Computed values

Crystal  Case  Theory  Remark  Result
clean Ru(0001)  reaction CoCp(CO)2 → C7H4CoO2* + H* (by C-H scission; CoCp(CO)2 = dicarbonyl(cyclopentadienyl)cobalt) at a full inhibitor layer of acetic acid (bound by AcOH → C2H3O2* + ½ H2; 7.6 per nm²), in-plane cell area 1.57 nm², pressure of the gas 10 Pa  transition-state theory on optB88-vdW//r2SCAN+rVV10  not checked against measurements; a structure isn't fully relaxed; a surface atom is drawn up, over an unknown barrier; from a constrained structure, not a true saddle; the final products' energy is unknown; the inhibitors move aside, over an unknown barrier; with estimated vibrations  lg(r$_{net}$ / s⁻¹) per site, competing pathways excluded, T = 150 °C -67.2; lg(r$_{net}$ / s⁻¹) per site, competing pathways excluded, T = 250 °C -54.7; lg(r$_{net}$ / s⁻¹) per site, competing pathways excluded, T = 350 °C -46.1
bare W(110)  reaction MoCl5 → MoCl4* + Cl* at a full inhibitor layer of imidazole (bound by imidazole → C3H3N2* + ½ H2; 6.1 per nm²), 1.48 nm² cell  optB88-vdW//r2SCAN+rVV10  not checked against measurements; other bonds change too; the inhibitors move aside, over an unknown barrier  reaction energy to the adsorbed products, relative to the separated reactants -2.08 eV
TiN(111), with a full layer of O in the places of the next N, and H on one O in three  (1-ethyl-1,4-cyclohexadiene)(ethylbenzene)ruthenium adsorbed, 0.93 nm² cell, gas at 10 Pa  transition-state theory on r2SCAN+rVV10  not checked against measurements; crowded by its periodic images  base-10 logarithm of the equilibrium fractional coverage of the intact adsorbate at 250 °C, without reactions -2.0
amorphous SiO2 with 4.1 OH per nm²  reaction Ru(tmm)(CO)3 → Ru(tmm)(CO)2* + CO (Ru(tmm)(CO)3 = tricarbonyl(trimethylenemethane)ruthenium) at a full inhibitor layer of phenol (bound by phenol + OH* → C6H5O* + H2O; 4.1 per nm²), less one molecule per cell,, 1.45 nm² cell, gas at 10 Pa  transition-state theory on HSE06-D3(BJ)//r2SCAN+rVV10  not checked against measurements; from a constrained structure, not a true saddle; one patch of a glass that a learned potential made; the constraint may raise the top; the slab has a lower form; with estimated vibrations  common logarithm of the forward reaction rate coefficient (per second, from the adsorbed state) at 250 °C -15.6
amorphous HfO$_2$ surface with an OH density of 6.7 nm⁻²  reaction O-H* + Y(MeCp)3 → O-Y(MeCp)2* + MeCpH (Y(MeCp)3 = tris(methylcyclopentadienyl)yttrium) at a full inhibitor layer of (dimethylamino)trimethylsilane (bound by SiMe3(NMe2) + H* → SiC3H9* + C2H7N; 2.5 per nm²), in-plane cell area 1.19 nm²  ωB97M-V//r2SCAN+rVV10  not checked against measurements; a surface atom is drawn up, over an unknown barrier; an unconfirmed saddle; one patch of a glass that a learned potential made  ΔE$_{TS}$ (vs. separated reactants) 1.62 eV; activation barrier from the adsorbed state 2.70 eV; ΔE$_{TS}$, inhibited minus uninhibited surface, each at its best site 2.37 eV
clean Cu(111)  reaction [C6H5N]H* + RuO4 → [C6H5N]ORuO2(OH)* at a full inhibitor layer of aniline (bound by aniline → C6H6N* + ½ H2; 5.4 per nm²), less one molecule per cell,, in-plane cell area 1.48 nm², pressure of the gas 10 Pa  transition-state theory on r2SCAN+rVV10  not checked against measurements; the adsorbed precursor is ionized, so this holds only at about one per cell; with estimated vibrations  base-10 logarithm of the Arrhenius A factor for reaction from the adsorbed precursor state in s⁻¹ at 250 °C 11.6